crystal, symmetry, system, method, remark, result
gas-phase reaction Al(CH3CH(CH3)O)(CH3)2 + Si(OH)3(Si(OH)3) → Al(CH3CH(CH3)O)(Si(OH)3)(CH3) + Si(OH)3(CH3), -, "second reactant: a molecular model of an oxygen vacancy, which is an Si-Si bond; surface modeled: silica", transition-state theory with Eckart tunneling on PW6B95-D3(BJ)//ωB97X-D3(BJ), "not checked against measurements; the pair has a much lower bound form, so the molecule may stay on the site instead; another of the model's groups binds in the highest saddle, which may lie too low; a lower saddle may exist; overstated, as the saddle lies below the reactants", "log10 k at 100 °C (high-pressure limit, k in cm³ molecule⁻¹ s⁻¹) -18.9; log10 k at 200 °C (high-pressure limit, k in cm³ molecule⁻¹ s⁻¹) -18.9; log10 k at 300 °C (high-pressure limit, k in cm³ molecule⁻¹ s⁻¹) -18.9; log10 k at 400 °C (high-pressure limit, k in cm³ molecule⁻¹ s⁻¹) -18.8"
gas-phase dissociative ionization e⁻ + La(OH)(OEt)2 → La(OEt)2⁺ + OH + 2 e⁻, -, -, B2GP-PLYP-D3(BJ)//ωB97X-D3(BJ), not checked against measurements, thermodynamic energy threshold E_thr at 0 K 9.84 eV
the gas-phase protolysis Ti(CH3)2Cp2 + CH3OH → Ti(CH3O)(CH3)2Cp + CpH, -, -, PBE0-D3(BJ)//ωB97X-D3(BJ), the same calculation in ωB97M-V missed its lab check on transition metals' reaction enthalpies, Δ_rH(298 K) -5.8 kJ/mol
reactant-side complex on the gas-phase abstraction pathway from Ta(CH3O)5 + H to Ta(CH3O)4(HCHO) + H2, -, doublet, r2SCAN-D4//ωB97X-D3(BJ), not checked against measurements, relative enthalpy at 298 K (vs. separated reactants) -1.4 kJ/mol
gaseous HfF4(NCMe), -, name: (acetonitrile)tetrafluorohafnium, binary-encounter-Bethe (BEB) theory on G0W0 levels//ωB97X-D3(BJ), not checked against measurements, maximum total electron-impact ionization cross section 14.4 Å²; electron energy at the peak of the ionisation cross section 102 eV
non-crystalline Ga2O3, -, "O atom (bonded to 3 Ga at 1.82 to 2.00 Å), defect-free, quenched sample 5", LAK on r2SCAN geometries, such values missed their lab check; a learned potential made the glass, oxygen-17 quadrupolar coupling C_Q 5.66 MHz
one Ne atom on free-standing graphene with a four-atom hole (one C and its three neighbours), -, in its physisorption well, r2SCAN+rVV10, -, distance to the membrane center plane 2.46 Å; in-plane radial distance r from the defect center 0.01 Å; partial charge on Ne (Bader) -0.01 e; minimum Ne(guest)–C(sheet) distance 3.33 Å; maximum displacement magnitude u_max among sheet atoms 0.00 Å; total magnetic moment 1 μB
pre-reaction complex of the gas-phase ligand exchange NiHCl + SiH4 → NiH2 + SiH3Cl, -, triplet, ωB97X-D3(BJ), -, Si-Cl internuclear distance for the bond formed in going from reactants to products 4.09 Å; Si-Cl Mayer bond order (bond formed by the reaction) 0.00
ZnSe (F-43m) with Al on 6.25% of the Zn sites (1.4×10²¹ cm⁻³), -, "periodic array of neutral dopants, at the undoped r2SCAN lattice, no spin-orbit coupling", r²SCAN, the same calculation in HSE06 missed its lab check; the sampled k-points may miss some valleys, "ε_F − ε_v 3.192 eV; increase in the optical gap ΔE_g,opt 1.468 eV; electron optical mass 0.412 m₀; bare plasma frequency ω_p 2.14 eV"
HfZrO4, Pc, "Si on Hf's site next to interstitial O, polar orthorhombic phase, Hf and Zr in alternate (001) planes, charge -1, spin 1/2, about C1 symmetry, nucleus: Si with 6 O at 1.74 to 2.01 Å, part of the defect, 1.75 Å from the atom with the most spin", PBEsol on HSE06 geometries, this charge is never the stable one; the isotropic part lacks core polarization, ²⁹Si isotropic hyperfine coupling constant 15.8 MHz; anisotropic part b of the silicon-29 hyperfine interaction (where A∥ = a + 2b) -0.94 MHz
second intermediate in Ga–P bond cleavage of Ga(OH)2(H2O)-PH2 (GaP cluster model) by HF in water, -, "1 further explicit water, etchant at 1 mol/L, a path on which the metal first binds the new group; at this point: with the bond whole and a new group other than water on the metal", ωB97M-V/SMD//B3LYP-D4, -, Ga-P Wiberg bond order (bond to the leaving group) 0.48; partial charge on the leaving phosphorus from intrinsic atomic orbital analysis 0.25 e; Ga-F WBO (newly formed bond) 0.52
m-zirconium oxide, -, "Al replacing Zr next to Al replacing Zr, charge -1, spin 1/2, about C1 symmetry, nucleus: O with 1 Al at 1.96 Å and 2 Zr at 2.02 to 2.04 Å, 2.54 Å from the atom with the most spin", HSE, this charge is never the stable one, ¹⁷O principal hyperfine coupling constant (smallest in magnitude) -0.42 MHz; intermediate-magnitude principal value of the ¹⁷O hyperfine tensor -0.54 MHz; principal component of A(¹⁷O) with the largest absolute value -18.0 MHz; core contribution to the ¹⁷O Fermi contact term 4.63 MHz
hydroxylated (101) face of α-cristobalite SiO2 with 4.9 OH nm⁻² present as single silanols, -, "band of the Zr-N stretch of N bonded to two C and Zr (mixed with the rock of CH3 bonded to N; the higher in wavenumber of 2 such; one mode per cell) at the reacting site after the step O-SiMe3* + ZrCp(NMe2)3 → O-Zr(C5H5)(NMe2)2* + SiMe3(NMe2) (earlier: SiMe3(NMe2) binds at O-H and loses NMe2 as HNMe2), 1.6 nm² cell", rev-vdW-DF2, such values missed their lab check in r2SCAN+rVV10; the product may have lower forms, harmonic normal-mode frequency 532 1/cm
"gallium zinc oxide (amorphous, 2 Ga per 1 Zn)", -, "O atom (bonded to 2 Ga and 2 Zn; 3.78 Å from the defect) at an O vacancy (charge 0; the missing O was bonded to 2 Ga and 1 Zn; nearest metals Ga at 1.4 Å, Zn at 1.7 Å, Ga at 1.8 Å, Zn at 3.3 Å and Ga at 3.5 Å)", r²SCAN, such values missed their lab check; a learned potential made the glass, oxygen-17 quadrupolar coupling C_Q -2.69 MHz; EFG asymmetry parameter η 0.75
tetragonal Al3Zr (zirconium trialuminide), I4/mmm, "randomly placed interstitial C atoms, D023 structure, 5.8 per 100 lattice sites", GGA-PBEsol, -, crystal density 4.14 g/cc; volume change relative to the perfect crystal with the same number of lattice sites (uncertainty at least 0.5 percentage points) 2.7 %
"gallium zinc oxide (amorphous, 1 Ga per 5 Zn)", -, "O atom (bonded to 1 Ga and 2 Zn; 3.76 Å from the defect) at interstitial H (charge +1; as a hydroxyl; nearest metals Zn at 2.5 Å, Zn at 2.5 Å, Ga at 2.7 Å, Zn at 2.9 Å and Zn at 3.3 Å)", r²SCAN, "not checked against measurements; a learned potential made the glass; without the cell's charged background, about 0.2 eV higher per unit of positive charge; with the core hole its sign may differ", "initial-state ΔBE(O 1s) vs. the O mean in the defect-free film -0.07 eV; O 1s binding energy shift without final-state effects, relative to the same atom in the absence of the defect 0.15 eV"
a-Ta2O5 (4.7 OH/nm²), -, "surface O atom (bonded to H and Ta, and to Zr of the adsorbate; donating an H bond to O; 1.1 Å below the adsorbate-free surface's top heavy atom) beside the adsorbed product of the step O-Zr(NMe2)3* + H2O → O-Zr(NMe2)2(OH)* + HNMe2 (earlier: Zr(NMe2)4 binds at O-H and loses NMe2 as HNMe2), coverage 0.79 per nm²", HSE06 ΔSCF on r2SCAN+rVV10 geometries, "its lab check passed, but had no case like this; one small patch, and a learned potential made the glass; the surface is metastable, as it has a lower form; one NMe2 had taken a further hydrogen beforehand, which the equation doesn't show; the product may have lower forms", "O 1s binding energy (referenced to the vacuum level of the adsorbate-free surface, calibrated to one measured line) 536.40 eV; O 1s CLS relative to the substrate component 1.08 eV"
Si2Cl6 adsorbed on Si-terminated IrSi(011) (axes b < a < c) precovered with 3.8 PF3 per nm², -, 1.57 nm² cell, rev-vdW-DF2, -, adsorbate Cl–Si bond length 2.05 Å; internal Si-Si bond length of the adsorbate 2.35 Å
"amorphous mixed oxide of indium, gallium and zinc in the atomic proportions 3:2:1", -, "Ga atom (bonded to 4 O; 3.58 Å from the defect) at interstitial H (charge +1; as a hydroxyl; nearest metals Zn at 2.4 Å, In at 2.6 Å, Zn at 2.8 Å, Ga at 3.2 Å and Ga at 3.4 Å)", r²SCAN, "not checked against measurements; a learned potential made the glass; without the cell's charged background, about 0.2 eV higher per unit of positive charge; with the core hole its sign may differ", "initial-state ΔBE(Ga 1s) vs. the Ga mean in the defect-free film 0.20 eV; Ga 1s binding energy shift without final-state effects, relative to the same atom in the absence of the defect 0.29 eV"
amorphous Ga-Zn oxide (Ga:Zn = 1:1), -, "O atom (bonded to 1 Ga and 3 Zn; 3.44 Å from the defect) at interstitial H (charge -1; as a hydroxyl; nearest metals Zn at 2.5 Å, Ga at 2.6 Å, Ga at 2.6 Å, Zn at 2.7 Å and Zn at 2.9 Å)", LAK on r2SCAN geometries, such values missed their lab check; a learned potential made the glass; metals trap two of the electrons, oxygen-17 quadrupolar coupling C_Q -2.66 MHz
"Ge(111), with one H on each top Ge atom", -, "etch step (*Ge)SiBr3 → *GeBr + SiBr2(g) (SiBr2 leaving), 1.25 nm² cell", RPBE//r2SCAN+rVV10, r2SCAN+rVV10 missed its lab check on barriers; the saddle may be that of another motion, "E_a 1.47 eV; E_a,rev (from adsorbed products) 0.39 eV; largest forward energy span between any two states of the reaction profile, including desorption 1.47 eV"
amorphous In-Ga-Zn oxide (In:Ga:Zn = 4:1:1), -, "In atom (bonded to 5 O; to 6 O without the defect; 2.89 Å from the defect) at an O vacancy holding one H (charge +1; as H on metal; the missing O was bonded to 3 In; nearest metals In at 2.1 Å, In at 2.2 Å, In at 2.9 Å, In at 3.7 Å and In at 3.7 Å)", HSE06 on r2SCAN geometries, "such values missed their lab check, which had only other elements; a learned potential made the glass", indium-115 quadrupolar coupling C_Q -296 MHz
indium at the coincidence-lattice interface of molybdenum (110) with the oxygen-terminated (0001) face of α-quartz SiO2, -, "one solute atom per 1.19 nm², matched at 17:6 surface cells, rotated by 4.7°, SiO2 strained by -0.9% and -4.3%", GGA-PBEsol, "not checked against measurements; an idealized interface, with no sites tried inside the SiO2; the partner has distorted", "segregation energy at the most stable site, relative to a substitutional site in bulk Mo (negative = favorable segregation) -1.04 eV"
wurtzite GaN, P63mc, "Ca on Ga's site next to Mn on Ga's site, charge 0, spin 3/2, about Cs symmetry, nucleus: Ga with 4 N at 1.89 to 2.03 Å, 3.3 Å from the atom with the most spin, mean of 2 alike", r2SCAN on HSE06 geometries, the isotropic part lacks core polarization; in a test radical the isotropic part was over 25% off the all-electron value, Fermi contact term for ⁶⁹Ga 29.3 MHz; dipolar hyperfine coupling T(⁶⁹Ga) (A∥ = A_iso + 2T) 1.58 MHz
solid Cd2(C12H28NP2Se2)2(Me)2 (C12H28NP2Se2 has SMILES CC(C)P(=[Se])(N=P([Se-])(C(C)C)C(C)C)C(C)C), -, "molecular crystal, space group P-1, 1 formula unit per primitive cell", PBE0-D4//rev-vdW-DF2, "the same calculation in rev-vdW-DF2 missed its lab check on differences between like compounds; melting and decomposition are ignored; this method overstates metal-organics' vapor pressures, on average over tenfold", decimal logarithm of the saturated vapour pressure in Pa at 25 °C -5.2; decimal logarithm of the saturated vapour pressure in Pa at 150 °C 1.6; decimal logarithm of the saturated vapour pressure in Pa at 200 °C 3.4; decimal logarithm of the saturated vapour pressure in Pa at 250 °C 4.7; temperature giving 1 Torr saturation vapor pressure over the solid 436 K
reaction Si3H8* → SiH3SiH2SiH2* + H* on Si-terminated CoSi2(111) precovered with 3.4 (EtCp) per nm², -, 1.49 nm² cell, harmonic transition-state theory on r2SCAN+rVV10//rev-vdW-DF2, "the same calculation in rev-vdW-DF2 missed its lab check on clean surfaces' barriers; the layer has a lower arrangement that the search missed; the barrier may be too high, as the path starts above the reactants' lowest state", "log10 of the forward rate constant in s⁻¹ at 200 °C -6.6; log10 of the forward rate constant in s⁻¹ at 300 °C -3.5; log10 of the forward rate constant in s⁻¹ at 400 °C -1.4; log10(s_r) at 300 °C, with s_r the reactive sticking coefficient without blocking by the layer -16.5"
"indium zinc oxide (amorphous, 1 In per 1 Zn)", -, "O atom (bonded to 3 In and 1 Zn; 3.22 Å from the defect) at an O vacancy with one H 2.3 Å away (charge -1; as H on metal; the missing O was bonded to 1 In and 3 Zn; the metals nearest to the vacant site are In at 1.5 Å, Zn at 1.7 Å, Zn at 1.9 Å, Zn at 2.4 Å and Zn at 3.4 Å)", r²SCAN, "not checked against measurements; a learned potential made the glass; it may ionize in a larger cell; metals trap two of the electrons, and in HSE06 such forms are almost never as stable as charge +1; without the cell's charged background, about 0.2 eV higher per unit of positive charge; with the core hole its sign may differ", "initial-state ΔBE(O 1s) vs. the O mean in the defect-free film -0.18 eV; O 1s binding energy shift without final-state effects, relative to the same atom in the absence of the defect -0.12 eV"
diamond cubic Si, Fd-3m, "As on Si's site next to interstitial Cl, net spin 1 μB at charge +1 and 0 μB at charge 0, in a metastable form at charge 0", DD-r2SCAN, one charge is never the lowest (negative U), (+1/0) CTL above the VBM 0.80 eV; (+1/0) CTL below the CBM 0.35 eV
"acetylacetone (enol) adsorbed on AlN(10-10), with one NH2 on each top Al and one H on each top N", -, "coverage 1.08 per nm², intact", RPBE-D3//r2SCAN+rVV10, "not checked against measurements; at best metastable, as a reacted form is lower in r2SCAN+rVV10", E_ad (negative values indicate attraction to the surface) -0.52 eV
glassy ZnSnO3, -, "reaction Zn-O + H2 → Zn-H + H-O of one molecule with one Zn-O bond, at one 2.07 Å bond picked as typical, with the attacked Zn bonded to 4 O, and the leaving O to 3 Zn and 1 Sn at angles of 80°, 109° and 125° to the bond", r2SCAN on r2SCAN+rVV10 geometries, "barely checked against measurements; a learned potential made the glass; other bonds change too; probably about 0.2 eV too low, to judge by coupled cluster on molecules; the search is unsure in glasses with a metal; reducing the cations instead may be far more favourable; the energy may include a settling of the glass; a higher saddle may lie on the way", barrier height ΔE‡ relative to the infinitely separated molecule and glass 1.89 eV
cubic AlAs (aluminum arsenide), F-43m, "Cu on Al's site at the Al core of the 90° Shockley partial, Burgers vector 1/6⟨112⟩, line along ⟨110⟩, glide plane (111), core structure: glide set, with the double-period reconstruction, one defect per 16.1 Å of line", HSE06 on r2SCAN geometries, "the same calculation in r2SCAN missed its lab check in Si; includes the potential of a charged line, which depends on the cell", binding energy to the dislocation (positive = attractive) at a Fermi level 0.94 eV above the VBM 2.23 eV; binding energy to the dislocation (positive = attractive) at a Fermi level 1.68 eV above the VBM 0.39 eV
near-interface V_Ga at SiO2/GaN(1-100), -, "6.2 Å into the GaN from interface 2, at a site bonded to 4 N, Fermi level at the VBM of GaN, against α-Ga", HSE, one site in one model; the defect moves or rebonds away from this site; a hybrid's energy for a metal is a doubtful reference; not checked against measurements, formation energy (q = +3) 5.40 eV; formation energy (q = +2) 6.01 eV